First-principles data

Formula, Space group, System, Functional, μ(Sb) at the transition state [μ_B], Transition-state relaxation volume [Å^3], Minimum Sb-Si distance at the transition state [Å], Minimum Sb-W distance at the transition state [Å]
WSi2, "I4/mmm, No. 139", interstitial antimony diffusion, r2SCAN, 0, 35.9, 2.41, 2.64